Mo [Im-3m], C-F pair (interstitial C and F off-centre on a vacant Mo site), 108-site supercell, 2.62 Å apart, sharing no host neighbours, C beside 5 Mo, F beside 4 Mo
functional: RPBE on rescaled r²SCAN geometries
remark: not checked against measurements; may include binding to the vacancy beside F; the interaction reaches far, so further shells and periodic images may matter
binding energy (positive if they attract): 0.274 eV

Cu [Fm-3m, cubic], pair of substitutional vanadium (replacing copper) and interstitial oxygen atoms, 108-site supercell, 3.01 Å apart, sharing 3 host neighbours, O beside 6 Cu
functional: RPBE on rescaled r²SCAN geometries
remark: not checked against measurements
binding energy (positive if they attract): -0.060 eV

Ru [P6<sub>3</sub>/mmc, hexagonal], defect pair of interstitial hydrogen and off-center chlorine substituting for ruthenium, 96-site supercell
functional: RPBE on rescaled r²SCAN geometries
remark: not checked against measurements; may include binding to the vacancy beside Cl
binding energy (of the most stable configuration found, positive if they attract): 0.287 eV

one C atom on a free-standing graphene sheet with the six carbons of one ring removed
functional: rev-vdW-DF2 on r²SCAN+rVV10 geometries
remark: barely checked against measurements
binding energy (at its deepest site, against the free atom, positive if bound): 8.31 eV
energy relative to an adatom on the pristine sheet (at its deepest site): -6.97 eV